First-principles data

r2SCAN meta-GGA gives an extra Ti atom in amorphous AlN (charge +1, mean over cells' lowest sites) (remark: this method missed its lab check; a learned potential made the glass; an electronic state is unsure) a shortest interatomic distance from Ti of 1.92 Å.
r2SCAN meta-GGA gives titanium replacing germanium at the Shockley partial of 90° character in Ge (Fd-3m) (Burgers vector 1/6⟨112⟩, line along ⟨110⟩, glide plane (111), core structure: glide set, with the double-period reconstruction, one defect per 16.1 Å of line) a nearest-neighbour distance of Ti in the bulk, charge state -1 of 2.51 Å, a Löwdin charge of Ti in the bulk, charge state -1 of 0.87 e and a Hirshfeld moment on the Ti atom in the bulk crystal (q = -1) of 0.84 Bohr magnetons.
r2SCAN meta-GGA predicts that a single interstitial Ti atom in a-LaAlO3 (in the +3 charge state, mean over the most stable site of each cell) (remark: this method missed its lab check; a learned potential made the glass) has a shortest interatomic distance from Ti of 1.89 Å.